Simulation summary

| compound | symmetry | system | functional | remark | E_form [eV] |
|---|---|---|---|---|---|
| Mo2VSe2Te4 | P3m1 | neutral Se-on-Te antisite (site 1 of 4), 36-atom cell, from the pure elements | rMS-RPBEl | doubtful: it includes the strain energy of another functional's geometry | -0.46 |
| YNiCuSi2 | I-4m2 | neutral Cu-on-Ni antisite, 25-atom cell, from the pure elements | PET-OMat-S (machine-learned potential) | - | 0.57 |